crystal; space group; method; result
Cs4US5; I4; r2SCAN+rVV10; "average QTAIM atomic volume of Cs 39.0 Å3; average QTAIM atomic volume of U 20.0 Å3; average QTAIM atomic volume of S 36.2 Å3"
C18H16CoN14O2; P-1, no. 2; r2SCAN+rVV10; "average QTAIM atomic volume of Co 9.0 Å3; average QTAIM atomic volume of C 8.9 Å3; average QTAIM atomic volume of O 17.6 Å3; average QTAIM atomic volume of N 15.2 Å3; average QTAIM atomic volume of H 4.6 Å3"
TiCu intermetallic; P4mm, no. 99; DFT-r2SCAN; "average QTAIM atomic volume of Ti 12.2 Å3; average QTAIM atomic volume of Cu 15.9 Å3"
VCoPt6 intermetallic; P4/mmm, no. 123; DFT-r2SCAN; "average QTAIM atomic volume of V 8.9 Å3; average QTAIM atomic volume of Co 10.0 Å3; average QTAIM atomic volume of Pt 16.3 Å3"
palladium aluminum telluride PdAlTe4; C2/m, no. 12; r2SCAN+rVV10; "average QTAIM atomic volume of Pd 18.2 Å3; average QTAIM atomic volume of Al 7.6 Å3; average QTAIM atomic volume of Te 32.3 Å3"
MgNi2Al9 intermetallic; I41/amd, no. 141; DFT-r2SCAN; "average QTAIM atomic volume of Mg 8.0 Å3; average QTAIM atomic volume of Ni 25.4 Å3; average QTAIM atomic volume of Al 14.3 Å3"
C16H13NO3S2; P21; r2SCAN+rVV10; "average QTAIM atomic volume of C 10.5 Å3; average QTAIM atomic volume of H 6.1 Å3; average QTAIM atomic volume of O 18.2 Å3; average QTAIM atomic volume of N 14.1 Å3; average QTAIM atomic volume of S 14.8 Å3"
Hf2Rh2Al intermetallic; Immm, no. 71; DFT-r2SCAN; "average QTAIM atomic volume of Hf 14.5 Å3; average QTAIM atomic volume of Rh 24.7 Å3; average QTAIM atomic volume of Al 8.9 Å3"
SrAu2Bi3 intermetallic; C2/m, no. 12; r2SCAN+rVV10; "average QTAIM atomic volume of Sr 18.2 Å3; average QTAIM atomic volume of Au 26.6 Å3; average QTAIM atomic volume of Bi 32.1 Å3"
CaNiCN; P4/nmm, no. 129; DFT-r2SCAN; "average QTAIM atomic volume of Ca 11.2 Å3; average QTAIM atomic volume of Ni 10.9 Å3; average QTAIM atomic volume of C 8.1 Å3; average QTAIM atomic volume of N 13.8 Å3"
Li3YBi2 intermetallic; P-3m1, no. 164; DFT-r2SCAN; "average QTAIM atomic volume of Li 3.9 Å3; average QTAIM atomic volume of Y 18.2 Å3; average QTAIM atomic volume of Bi 53.1 Å3"
yttrium nickel germanide Y4Ni3Ge12; Pmm2, no. 25; DFT-r2SCAN; "average QTAIM atomic volume of Y 15.5 Å3; average QTAIM atomic volume of Ni 14.2 Å3; average QTAIM atomic volume of Ge 20.5 Å3"
La4PNS2; P2/m, no. 10; DFT-r2SCAN; "average QTAIM atomic volume of La 22.1 Å3; average QTAIM atomic volume of P 29.5 Å3; average QTAIM atomic volume of N 19.5 Å3; average QTAIM atomic volume of S 28.9 Å3"
barium silver selenide BaAgSe2; P4/nmm, no. 129; r2SCAN+rVV10; "average QTAIM atomic volume of Ag 19.9 Å3; average QTAIM atomic volume of Ba 25.8 Å3; average QTAIM atomic volume of Se 29.6 Å3"
Ti12RhGa3; P4/mmm; DFT-r2SCAN; "average QTAIM atomic volume of Ti 13.6 Å3; average QTAIM atomic volume of Rh 26.5 Å3; average QTAIM atomic volume of Ga 22.8 Å3"
YAu2Zn2 intermetallic; I4/mmm, no. 139; DFT-r2SCAN; "average QTAIM atomic volume of Y 15.6 Å3; average QTAIM atomic volume of Au 25.9 Å3; average QTAIM atomic volume of Zn 14.4 Å3"
rubidium fluoride RbF; Pm-3m, no. 221; DFT-r2SCAN; "average QTAIM atomic volume of Rb 22.2 Å3; average QTAIM atomic volume of F 16.3 Å3"
Pd2PtZn6 intermetallic; C2/c, no. 15; DFT-r2SCAN; "average QTAIM atomic volume of Pd 17.3 Å3; average QTAIM atomic volume of Pt 19.8 Å3; average QTAIM atomic volume of Zn 12.0 Å3"
Hf4NiPt3 intermetallic; Pm, no. 6; DFT-r2SCAN; "average QTAIM atomic volume of Hf 13.5 Å3; average QTAIM atomic volume of Ni 17.7 Å3; average QTAIM atomic volume of Pt 24.2 Å3"
Ba2Pt; Fm-3m; DFT-r2SCAN; "average QTAIM atomic volume of Ba 32.7 Å3; average QTAIM atomic volume of Pt 47.0 Å3"
scandium zirconium manganese silicide ScZrMnSi2; C2/m, no. 12; DFT-r2SCAN; "average QTAIM atomic volume of Sc 11.0 Å3; average QTAIM atomic volume of Zr 16.3 Å3; average QTAIM atomic volume of Mn 14.5 Å3; average QTAIM atomic volume of Si 21.2 Å3"
Mo2Ga; I4/mmm; DFT-r2SCAN; "average QTAIM atomic volume of Mo 15.8 Å3; average QTAIM atomic volume of Ga 14.2 Å3"
Ti4GeSiN2; P-6m2, no. 187; DFT-r2SCAN; "average QTAIM atomic volume of Ti 9.2 Å3; average QTAIM atomic volume of Ge 20.4 Å3; average QTAIM atomic volume of Si 19.9 Å3; average QTAIM atomic volume of N 11.3 Å3"
Rh2IrPt intermetallic; Pmmm, no. 47; DFT-r2SCAN; "average QTAIM atomic volume of Rh 13.2 Å3; average QTAIM atomic volume of Ir 14.9 Å3; average QTAIM atomic volume of Pt 15.5 Å3"
Ni2PtS6; C2/m; r2SCAN+rVV10; "average QTAIM atomic volume of Ni 9.1 Å3; average QTAIM atomic volume of Pt 15.4 Å3; average QTAIM atomic volume of S 21.5 Å3"
Sc2GeSe; Pmmn, no. 59; DFT-r2SCAN; "average QTAIM atomic volume of Sc 11.5 Å3; average QTAIM atomic volume of Ge 30.8 Å3; average QTAIM atomic volume of Se 29.7 Å3"
C4H22Cl3O10Pr; P-1; r2SCAN+rVV10; "average QTAIM atomic volume of Pr 16.4 Å3; average QTAIM atomic volume of H 3.1 Å3; average QTAIM atomic volume of C 6.7 Å3; average QTAIM atomic volume of O 16.2 Å3; average QTAIM atomic volume of Cl 32.3 Å3"
Y2CSe; P63/mmc, no. 194; DFT-r2SCAN; "average QTAIM atomic volume of Y 14.7 Å3; average QTAIM atomic volume of C 21.7 Å3; average QTAIM atomic volume of Se 30.3 Å3"
CeCdBr6; C2/m; r2SCAN+rVV10; "average QTAIM atomic volume of Ce 18.7 Å3; average QTAIM atomic volume of Cd 16.9 Å3; average QTAIM atomic volume of Br 37.0 Å3"
Fe3Ni6Al intermetallic; P21/m, no. 11; DFT-r2SCAN; "average QTAIM atomic volume of Fe 10.6 Å3; average QTAIM atomic volume of Ni 12.4 Å3; average QTAIM atomic volume of Al 5.4 Å3"
cesium yttrium thorium telluride Cs3Y3ThTe8; R-3m, no. 166; r2SCAN+rVV10; "average QTAIM atomic volume of Cs 40.3 Å3; average QTAIM atomic volume of Y 16.6 Å3; average QTAIM atomic volume of Th 24.0 Å3; average QTAIM atomic volume of Te 50.2 Å3"
C2H5BrN6PbS; P21/c, no. 14; r2SCAN+rVV10; "average QTAIM atomic volume of Pb 24.5 Å3; average QTAIM atomic volume of C 5.9 Å3; average QTAIM atomic volume of N 12.9 Å3; average QTAIM atomic volume of H 3.6 Å3; average QTAIM atomic volume of S 29.1 Å3; average QTAIM atomic volume of Br 40.5 Å3"